Computed values

Ti5CuBi3 (P63/mcm), (0001) surface / r²SCAN / work function 3.5 eV
trinickel silicide (Pm$\bar{3}$m), (110)-oriented surface, without spin polarization / r²SCAN / surface energy 2.5 J/m²
Ba$_{2}$O$_{16}$Zr$_{7}$ (R$\bar{3}$) / r²SCAN / electronic permittivity 4.60 / lowest optical vibration 96 cm⁻¹ / highest vibration at Γ, with the longitudinal shift 758 cm⁻¹
barium manganate(V) (R$\bar{3}$m) / HSE06 / calculated band gap 3.5 eV
La2GaN3 (C2/c) / HSE06 / calculated least direct gap 2.77 eV / calculated band gap with spin-orbit coupling 2.62 eV
SrMg2Zn3 (Cmmm), spin-orbit: if heavy / r²SCAN with the coupling to phonons / Sommerfeld coefficient γ in r2SCAN, with any correction for spin-orbit coupling 6.85 mJ/(mol K²)
Cl$_{2}$Ho$_{2}$S (R$\bar{3}$m) / vdW-DF3-opt2 (remark: 4f moments left out) / net moment 0.0 μB per atom
GdCo4B (P6/mmm) / r²SCAN / density 8.99 g/cm³ / energy above competing phases 44 meV/atom / cohesive energy 5.05 eV/atom / states at Fermi level 0.57 per eV per atom